Calculations on the etch step (*Ge)3GeCl + H2O(g) → (*Ge)3Ge(OH) + HCl(g) (H2O replacing Cl) on Ge(111) with a single chlorine atom chemisorbed on each first-layer germanium atom (simulation box with 1.25 nm² in-plane area) with r2SCAN+rVV10 (remark: its k-points omit Γ, so the gap may be too wide) yield a HOMO level of the slab before the etch step (E_vac = 0) of -6.28 eV, an E_LUMO (slab, before reaction, vs. vacuum) of -4.91 eV and a slab HOMO energy vs. vacuum after reaction, with any gas-phase product removed of -6.22 eV.
Calculations on the etch step Cl2(g) → Cl (on the site's neighbour Si) + Cl (on the site's own Si), with the surface's Si-Si (the named bond) parted (the first reaction of Cl2 near the Si-Si dimer bond of (*O)(*Si)(*SiCl)SiCl; O inserted in one of its back bonds) on Si(100)-(2×1), with one Cl on each dimer atom (1.18 nm² cell) with r2SCAN+rVV10 (remark: its k-points omit Γ, so the gap may be too wide) yield a HOMO level of the slab before the etch step (E_vac = 0) of -6.27 eV and an E_LUMO (slab, before reaction, vs. vacuum) of -4.56 eV.
With r2SCAN+rVV10, we obtain for a full inhibitor layer of octylphosphonic acid (bound by OctPO3H2 + OH* → PC8H18O3* + H2O) on model SiOCH: methylated a-SiO2, 2.8 Si-CH3 nm⁻², 1.4 OH nm⁻² (A = 1.45 nm², θ = 0.7 molecules nm⁻²) (remark: another form might fill its gaps; one patch of a glass that a learned potential made; the slab may have a lower form) a slab HOMO energy vs. vacuum of -7.05 eV and a slab CBM position on the absolute (vacuum) energy scale of -1.21 eV.
Calculations on OH-terminated 4H-SiC(0001) (one OH per surface Si atom) (0.98 nm² of surface per supercell) with r2SCAN+rVV10 (remark: on the hexagonally stacked one of this polytype's two terraces) yield a slab HOMO energy vs. vacuum of -5.79 eV and a slab CBM position on the absolute (vacuum) energy scale of -3.00 eV.
With r2SCAN+rVV10, we obtain for a clean CaO(100) slab (periodic surface cell, 1.37 nm² in area) a highest occupied state of the slab relative to the vacuum level of -4.25 eV and a vacuum-aligned CBM energy of the slab of -0.92 eV.
Calculations on the etch step (*NH)2(*O)Si(OH) + HF(g) + HF(g) → (*NH)(*O)SiF(OH) + *NH2 + HF(g) (HF breaking the Si-N back bond, with a second HF as the proton's relay) on Si2N2O (amorphous, surface groups per nm²: 1.7 NH2, 3.4 OH, 3.4 NH) (Si site with initial bond lengths Si-O 1.62, 1.66 Å and Si-N 1.70, 1.73 Å, breaking the 1.73 Å bond, 1.18 nm² cell) with r2SCAN+rVV10 (remark: one patch of a glass that a learned potential made; one site of one small amorphous model; the surface is metastable, as it has a lower form) yield a HOMO level of the slab before the etch step (E_vac = 0) of -5.58 eV and an E_LUMO (slab, before reaction, vs. vacuum) of -1.15 eV.
With r2SCAN+rVV10, we obtain for the etch step (*N)2(*NH)SiF + H2O(g) → (*N)2SiF(OH)···*NH2 (H2O adding across the Si-N back bond (to *NH); biaxially strained by +2%) on (0001) surface of β-Si3N4 terminated by NH2 (6.0 nm⁻²) and NH (6.0 nm⁻²) (simulation box with 1.56 nm² in-plane area) a HOMO level of the slab before the etch step (E_vac = 0) of -4.48 eV, an E_LUMO (slab, before reaction, vs. vacuum) of -0.55 eV and a dipole change Δμ per cell along the outward surface normal (TS minus starting surface) of -0.06 e Å.
With HSE06//r2SCAN+rVV10, we obtain for the hydroxylated anatase TiO2(001) surface bearing 4.7 terminal OH/nm², after 0.8 OH/nm² were substituted by F (periodic surface cell, 1.28 nm² in area) a highest occupied state of the slab relative to the vacuum level of -9.10 eV and a vacuum-aligned CBM energy of the slab of -5.12 eV.